Calculated properties

According to r²SCAN, USi3 (Pm-3m, #221) has an elastic constant C44 of 119.4 GPa, a Poisson's ratio (Hill average) of 0.198, a longitudinal speed of sound in a polycrystal of 5.746 km/s, a transverse speed of sound in a polycrystal of 3.525 km/s and an elastic Debye temperature of 459.2 K.

At the PET-OMat-S+D3(BJ) (machine-learned potential) level, W2Mo2S5Te3 (P3m1, #156) shows an elastic constant C44 of 22.94 GPa and a Poisson's ratio (Hill average) of 0.225.

According to PET-OMat-S (machine-learned potential), Mn5Pt4Au (P4/mmm, #123) (remark: not the ground state) has an elastic constant C44 of 82.55 GPa, a Poisson's ratio (Hill average) of 0.317, a longitudinal speed of sound in a polycrystal of 3.976 km/s, a transverse speed of sound in a polycrystal of 2.059 km/s and an elastic Debye temperature of 276.4 K.

According to SevenNet-0 (machine-learned potential), Ce2SnO (P4/nmm) has an elastic constant C44 of 12.85 GPa, a Poisson's ratio (Hill average) of 0.344, a longitudinal speed of sound in a polycrystal of 3.717 km/s, a transverse speed of sound in a polycrystal of 1.814 km/s and an elastic Debye temperature of 209.6 K.